compound & space group & case & functional & remark & result \\
\hline
MgPbSSe & P-6m2 & - & LDA & - & computed widest gap near the Fermi level 0.665 eV; computed gap between filled and empty levels 0.665 eV \\
NiCuZnAl & P4mm, no. 99 & neutral Cu$_\text{Zn}$ center, 32 atoms/cell & HSE12 & - & density of states within about 0.4 eV of the Fermi level 0.235 states/eV per atom \\
Ag$_{2}$CuSn & Pm, no. 6 & Au$_\text{Cu}$ center (next to 6 Ag, 2 Cu and 4 Sn), x_Au = 25% & r²SCAN & doubtful & density of states within about 0.4 eV of the Fermi level 0.245 states/eV per atom \\
Sc$_{5}$SeS$_{5}$ & P$\bar{1}$, no. 2 & Hf$_\text{Sc}$ center (site 2 of 3), site fraction 1/15 & BEEF-vdW & - & density of states within about 0.4 eV of the Fermi level 0.412 states/eV per atom \\
Sc$_{3}$Pd$_{2}$ & P4/mbm, no. 127 & - & r²SCAN & - & density of states within about 0.2 eV of the Fermi level 0.904 states/eV per atom \\
CaMnF$_{6}$ & Fm$\bar{3}$m, no. 225 & - & DD-RSH-CAM & - & computed widest gap near the Fermi level 9.415 eV; computed gap between filled and empty levels 9.415 eV; largest spin moment on one atom 3.084 μB \\
YZr$_{3}$Cu$_{2}$ & P4mm, no. 99 & - & BEEF-vdW & - & computed band gap 0.00 eV \\
BiSO & I4/mmm, no. 139 & neutral V$_\text{Bi}$ center, 30 atoms/cell & rMS-RPBEl & doubtful & net spin moment of the cell 0.003 μB; largest spin moment on one atom 0.000 μB \\
Ti4Ru & P-1 & - & WC & - & density of states within about 0.4 eV of the Fermi level 1.267 states/eV per atom \\
ZrRhCuSi$_{2}$ (100) & I$\bar{4}$m2, no. 119 & 3.7 Å thick film & SG4 & doubtful: it includes the strain energy of another functional's geometry & surface energy 2.30 J/m2 \\
SrPtNiGa2 & P4/nmm & neutral Ni-on-Ga antisite (4-fold site), 30-atom cell, from the pure elements & MACE-MPA-0 (machine-learned potential) & - & defect formation energy 1.11 eV \\
Hf3ZrC4 & P4/mmm & Ta substituting for Hf (site 1 of 2), 1 in 12 & HSE & - & density of states within about 0.4 eV of the Fermi level 0.109 states/eV per atom \\
Ir$_{2}$Sn$_{3}$ (010) & C2/c, no. 15 & 9.0 Å thick film & r²SCAN & - & surface energy 1.09 J/m2 \\
InGaAsSb & P3m1 & (11-20) surface, 8.6 Å film & GGA-PBEsol & - & mean distance to the nearest neighbour 2.532 Å; distance between the film's outermost nuclei 7.027 Å; shortest distance between two atoms 2.406 Å \\
RhPCl$_{2}$ & P3m1, no. 156 & 2D form, 3-layer & HISS & - & computed smallest direct gap 2.655 eV \\
CaPd$_{2}$Sn & Pmmn, no. 59 & - & PET-MAD-S 1.6 (machine-learned potential) & - & lowest optical phonon at the zone centre (negative if imaginary) 64.89 cm⁻¹ \\
HfTi$_{5}$Nb$_{2}$N$_{8}$ & I4/mmm, no. 139 & neutral N$_\text{i}$ center, 32 atoms/cell & r²SCAN & - & largest shift of a host atom 0.650 Å \\
MgNbOsGa & F-43m & neutral Mg-on-Ga antisite, 32-atom cell & AM05 & - & computed widest gap near the Fermi level 0.253 eV; computed gap between filled and empty levels 0.000 eV \\
CaAu$_{4}$Ag$_{2}$ (101) & I4/mmm, no. 139 & 8.5 Å thick film & r²SCAN & - & density of states within about 0.2 eV of the Fermi level 0.279 states/eV per atom \\
Ag$_{8}$Cu (0001) & P$\bar{3}$1m, no. 162 & 13.9 Å thick film & HSE & - & work function 4.28 eV \\
Zr$_{3}$NbCu$_{2}$ (110) & P4/mmm, no. 123 & 9.3 Å thick film & HSE12s & - & density of states within about 0.2 eV of the Fermi level 0.958 states/eV per atom \\
V6CrOsRu4 & Immm & - & r²SCAN & - & bulk modulus 274 GPa \\
YSc$_{5}$S$_{6}$ (010) & C2/m, no. 12 & 16.5 Å thick film & HISS+SOC & - & computed band gap 0.00 eV \\
ilmenite NiTiO$_{3}$ (11$\bar{2}$0) & - & 7.5 Å thick film & rigid-ion Morse (force field) & not the ground state & surface energy 1.76 J/m2 \\
Na$_{2}$PdH$_{6}$ (111) & Fm$\bar{3}$m, no. 225 & 4.2 Å thick film & HSE12s & - & ionization energy 6.37 eV \\
Zr$_{3}$TiSb$_{2}$As$_{2}$ & P3m1, no. 156 & Ta$_\text{Zr}$ center (site 2 of 3), site fraction 1/12 & MS-PBEl & - & substitution energy 1.98 eV \\
ordered Si$_{0.5}$Ge$_{0.125}$Sn$_{0.375}$ & Cm, no. 8 & - & optB88-vdW & - & density of states within about 0.4 eV of the Fermi level 0.100 states/eV per atom \\
BaPtGa3 & I4mm & (100) surface, 6.7 Å film & optB88-vdW & - & density of states within about 0.2 eV of the Fermi level 0.657 states/eV per atom \\
CsCu$_{2}$Cl$_{2}$I & P2$_{1}$/m, no. 11 & neutral Cl$_\text{i}$ center, vs. pure elements, 24 atoms/cell & HSE & doubtful: it includes the strain energy of another functional's geometry & defect formation energy 0.81 eV \\
Fr$_{3}$Bi & - & (110)-oriented film, slab thickness of about 10 Å & r²SCAN & - & computed band gap 0.00 eV \\
CaLa$_{4}$Zn$_{5}$ & P4/mmm, no. 123 & - & r²SCAN & - & density of states within about 0.2 eV of the Fermi level 0.870 states/eV per atom \\
Cs$_{2}$Na$_{2}$LiBr$_{5}$ & C2/m, no. 12 & - & HSE & - & computed band gap 5.13 eV \\